crystal & system & theory & remark & adiabatic electron affinity [eV] & anion vertical detachment energy [eV] \\
\hline
gaseous AlHMeCl & name: chlorohydrido(methyl)aluminium & r2SCAN-D4//ωB97X-D3(BJ) & not checked against measurements & 0.59 & 1.47 \\